monoclinic SnGeTeSe [Cm]; B3LYP (remark: doubtful: it includes the strain energy of another functional's geometry); alloy formation enthalpy from the Cm parent compounds SnGeTe2 and SnGeSe2: 12.77 meV per atom